Compound  Case  Theory  Remark  Result
hydroxylated m-ZrO2(-111) at a bridging OH coverage of 4.5 nm⁻²  S atom (bonded to H and C, and to Zr of the surface; donating an H bond to O) of intact adsorbed HexSH, areal coverage of 0.75 per square nanometer  r²SCAN on r²SCAN+rVV10 geometries  at best metastable, as a reacted form is lower  Bader atomic charge q(S) in the electronic ground state -0.11 e; QTAIM charge of S in the presence of the core hole, including the hole's charge -0.10 e; adsorbate Bader electron gain in the core-hole state (overstates charge transfer) 0.16
an O vacancy near the interface of orthorhombic Hf0.5Zr0.5O2(100) on amorphous Al2O3  4.2 Å into the amorphous Al2O3 from interface 1, at a site bonded to 3 Al  HISS  one site in one model; a metastable level in HSE06; the same calculation in HSE06 missed its lab check  (+1/0) charge transition level above the VBM of orthorhombic Hf0.5Zr0.5O2 4.31 eV